Compound, Space group, System, Functional, Remark, Result
wolframite-type magnesium molybdate, -, "Pd_Mo defect, 1 in 4", r2SCAN meta-GGA, -, total magnetic moment per cell 2 μ_B; maximum site-projected spin moment 0.692 μ_B
Y8Ge3SbTe4, R-3m, "neutral N_i defect, 32-atom cell, from the pure elements", r2SCAN+SOC, doubtful: it includes the strain energy of another functional's geometry, defect formation enthalpy ΔHf -0.44 eV
(11-20)-oriented SrNiF6 surface, R-3m, 7.1 Å film, r2SCAN+rVV10, -, electron affinity (EA) 7.28 eV
molybdenum ditelluride, P-6m2, "ultrathin sheet, 2 layers", TASK, -, effective mass of electrons 0.54 mₑ
InAlP2, Pm, "Si_P defect (site 1 of 6), 1 in 12", HSE06 hybrid DFT, doubtful: it includes the strain energy of another functional's geometry, substitution energy E_sub 2.34 eV
Li2CdSiTe4, I-42m, -, r2SCAN meta-GGA, -, K0 29 GPa
(010)-oriented VPd5 surface, Cmmm, 22.8 Å film, vdW-DF-cx, doubtful: it includes the strain energy of another functional's geometry, E_surf 1.86 J m-2
EuCd11, I4_1/amd, -, DFT (PBEsol), -, near-EF spin polarization 59.30 %; maximum site-projected spin moment 6.934 μ_B